Simulation summary

compound, space group, case, method, remark, result
Ba2ScBiO2Te3, Cm, -, TPSS, doubtful: it includes the strain energy of another functional's geometry, ΔH_mix relative to Ba2Bi2O2Te3 (C2/m) and Ba2Sc2O2Te3 (C2/m) 8.848 meV/atom
NiAs-type SnCu, -, "point defect In_Sn, In doping level: 25%", r2SCAN meta-GGA, -, density of states N(E) averaged over approximately EF ± 0.4 eV 0.292 states/eV per atom
Pd5CuAs, P4/mmm, "neutral Pd-on-Cu antisite, 28-atom cell, from the pure elements", r2SCAN meta-GGA, -, energy of formation 0.2 eV
LaZnC, C2/m, "point defect Cu_Zn, on 1 of 8 sublattice sites", r2SCAN+rVV10, -, density of states N(E) averaged over approximately EF ± 0.4 eV 0.667 states/eV per atom
Ba2ZrS2Te2, I4/mmm, "neutral Te interstitial, 35-atom cell, from the pure elements", DFT (PBEsol), -, energy of formation 1.2 eV
RaCa2Sb2, P-3m1, -, SCAN, -, hole conductivity effective mass (directional harmonic mean) 0.545 m_e
ZrBi, P4/nmm, "(001) surface, 6.3 Å film", r2SCAN meta-GGA, -, theoretical band-gap energy 0.0 eV
Sc5Co2As, Fmmm, "point defect V_Co (q = 0), relative to the pure elements, supercell of 32 atoms", DFT (PBEsol), -, energy of formation 1.2 eV
BaMgAg, Pnma, "point defect Li_Mg, on 1 of 8 sublattice sites", r2SCAN meta-GGA, -, density of states N(E) averaged over approximately EF ± 0.4 eV 0.654 states/eV per atom
VW2(001) surface, I4/mmm, 9.2-Å-thick slab, HSE06 hybrid DFT, -, theoretical band-gap energy 0.0 eV
SnNi2Se3(0001) surface, P-3m1, 5.1-Å-thick slab, MACE-MPA-0 (machine-learned potential), -, E_surf 0.2 J m⁻²
ScInN2, P3m1, -, MACE-MPA-0 (machine-learned potential), without LO-TO splitting, highest Γ-point phonon frequency 589 cm⁻¹